Calculated properties

PdNiSb4 (palladium nickel antimonide) in P21/c by r²SCAN => average bond length from Ni to its 6 closest atoms 2.596 Å
Ca4CuNi3Si8 (calcium copper nickel silicide) in C2/m by GGA-PBEsol => average bond length from Ni to its 6 closest atoms 2.319 Å, average bond length from Cu to its 6 closest atoms 2.368 Å
Co2Ni3PtSi6 (cobalt nickel platinum silicide) in Pm by r²SCAN => average bond length from Ni to its 6 closest atoms 2.379 Å, average bond length from Pt to its 6 closest atoms 2.465 Å